When tetragonal CsAg7S4 (P4/n) is calculated with r2SCAN meta-GGA, the convex hull distance ΔE_hull is 6 meV atom⁻¹, the cohesive energy is 3.04 eV/atom and the density ρ is 6.35 g/cm^3. When tetragonal CaAu4Ga2 (I4/mmm) is calculated with r2SCAN meta-GGA, the ε2 at 3 eV excluding the intraband (Drude) term is 6.7 and the ε2 at 5 eV excluding the intraband (Drude) term is 5.6. When triclinic CH8N4O4S (P-1) is calculated with r2SCAN meta-GGA, the electronic band gap at the r2SCAN level without SOC is 5.84 eV. We ran r2SCAN meta-GGA on tetragonal La2Rh4Ga3Al (P-4m2) and found that its unscreened free-carrier plasma energy ħω_p is 3.79 eV, its lowest principal unscreened plasma frequency is 3.02 eV, its position of the lowest plasmon resonance is 13.43 eV, its fraction of incident sunlight absorbed by an opaque specimen is 40 %, its visible light transmittance of a 10 nm film is 23 % and its bandwidth of hyperbolic dispersion is 0.00 eV. We ran r2SCAN meta-GGA on tetragonal La2AgZn4Al3 (P-4m2) and found that its ε2 at 3 eV excluding the intraband (Drude) term is 12 and its ε2 at 5 eV excluding the intraband (Drude) term is 8.6. We ran r2SCAN meta-GGA on Y3Si2S8Br (C2/c) and found that its Y 4d PDOS per atom integrated over occupied states is 1.6, its Si 3p PDOS per atom integrated over occupied states is 2.2, its S 3p PDOS per atom integrated over occupied states is 4.7, its sulfur 3p band centre (filled states only, valence band top at zero) is -2.30 eV, its Br 4p PDOS per atom integrated over occupied states is 5.4 and its bromine 4p band centre (filled states only, valence band top at zero) is -1.48 eV. We ran r²SCAN+rVV10 on TlReCl6 (R-3) and found that its electronic density of states at the Fermi level N(EF) is 0.58 per eV per atom. We ran r2SCAN meta-GGA on triclinic Sr3Ga4O9 (P-1) and found that its elastic constant C11 is 125 GPa, its elastic constant C12 is 53.1 GPa, its elastic constant C13 is 67.3 GPa, its elastic constant C22 is 138 GPa, its elastic constant C23 is 51.5 GPa and its elastic constant C33 is 140 GPa. We ran r2SCAN meta-GGA on tetragonal Y2FeAgC (P4/mmm) and found that its d ln M/d ln V is 1.13 and its K is 98.2 GPa. When tetragonal MgGaAlO4 (P4122) is calculated with r2SCAN meta-GGA, the me* is 0.36 mₑ. When tetragonal TaVRh2 (P4/mmm) is calculated with r2SCAN meta-GGA, the size of the V NMR quadrupolar coupling CQ is 0.917 MHz, the highest V NQR frequency is 0.183 MHz, the electric field gradient (EFG) Vzz at rhodium nuclei is 3.18 ×10²¹ V/m² and the asymmetry parameter η of the Rh EFG tensor is 0.36. When tetragonal HfRhAu2 (P4/nmm) is calculated with r2SCAN meta-GGA, the density of states at the Fermi level with spin-orbit coupling is 0.46 per eV per atom. We ran r2SCAN meta-GGA on the Mössbauer signal from 155Gd nuclei in orthorhombic Gd2GeO5 (Pnma) and found that its mean isomer shift δ with respect to a source in SmPd3 is 0.53 mm/s. When monoclinic Ag3TcBr6Cl2 (C2/m) is calculated with r²SCAN+rVV10, the average Bader charge of Ag is 0.65 e, the average Bader charge of Tc is 1.41 e, the average Bader charge of Br is -0.39 e and the average Bader charge of Cl is -0.50 e. When K3TaTeSe3 (R3m) is calculated with r²SCAN+rVV10, the electric field gradient (EFG) Vzz at potassium nuclei is -1.84 ×10²¹ V/m², the asymmetry parameter η of the K EFG tensor is 0.31, the size of the K NMR quadrupolar coupling CQ is 2.69 MHz, the highest K NQR frequency is 1.36 MHz, the electric field gradient (EFG) Vzz at tantalum nuclei is 3.26 ×10²¹ V/m² and the asymmetry parameter η of the Ta EFG tensor is 0.00. We ran r2SCAN meta-GGA on cubic Ra2LuBiO6 (Fm-3m) and found that its V/N is 16 Å³/atom.